Within transition-state theory on r2SCAN+rVV10, the reaction Si-O + HF → Si-F + H-O of one molecule with one Si-O bond in amorphous phase of Na2Si2O5 (attack on Si bonded to 4 O, cleaving one typical 1.64 Å bond to O that bridges 2 Si at 130°) (remark: not checked against measurements; a learned potential made the glass; other bonds change too; the search is unsure in glasses with a metal; the highest of 2 saddles; no tunnelling or back reaction) is found to have a log₁₀ k_eff (effective rate per bond in s⁻¹, equilibrium with 1 bar gas, 400 °C) of -1.0 and a log₁₀ k_eff (effective rate per bond in s⁻¹, equilibrium with 1 bar gas, 900 °C) of 2.2.
Within transition-state theory on r2SCAN+rVV10, the reaction Al-O + H2 → Al-H + H-O of one molecule with one Al-O bond in amorphous phase of LaAlO3 (for cleavage of one typical Al–O bond of length 1.81 Å, Al center bound to 5 O, departing O bound to 2 Al and 1 La, angles at O of 114° and 125° to the bond) (remark: not checked against measurements; a learned potential made the glass; other bonds change too; may be several orders of magnitude too high; the search is unsure in glasses with a metal; the attacked bond doesn't fully break; no tunnelling or back reaction) is found to have a log₁₀ k_eff (effective rate per bond in s⁻¹, equilibrium with 1 bar gas, 25 °C) of -36.4.
The reaction Al-O + H2 → Al-H + H-O of one molecule with one Al-O bond in amorphous phase of HfAl2O5 (for cleavage of one 1.8 Å bond selected for a low transition-state energy, where the attacked Al has 4 O neighbors and the departing O has 3 Al neighbors, with angles of 120° and 131° to the bond at that O) was studied in transition-state theory on r2SCAN+rVV10 (remark: not checked against measurements; a learned potential made the glass; other bonds change too; the search is unsure in glasses with a metal; rough, as the saddle's unstable mode wasn't resolved; includes a lasting rearrangement of the glass; no tunnelling or back reaction), where its log₁₀ k_eff (effective rate per bond in s⁻¹, equilibrium with 1 bar gas, 400 °C) equals 0.4 and its log₁₀ k_eff (effective rate per bond in s⁻¹, equilibrium with 1 bar gas, 900 °C) equals 3.0.
The reaction Si-O + NH3 → Si-NH2 + H-O of one molecule with one Si-O bond in amorphous Zn2SiO4 (at one 1.63 Å bond picked for a low transition state, with the attacked Si bonded to 4 O, and the leaving O to 1 Si and 2 Zn at angles of 112° and 141° to the bond) was studied in transition-state theory on r2SCAN+rVV10 (remark: not checked against measurements; a learned potential made the glass; other bonds change too; may be several orders of magnitude too high; the search is unsure in glasses with a metal; rough, as the saddle's unstable mode wasn't resolved; the attacked bond doesn't fully break; includes a lasting rearrangement of the glass; no tunnelling or back reaction), where its log₁₀ k_eff (effective rate per bond in s⁻¹, equilibrium with 1 bar gas, 25 °C) equals -10.3.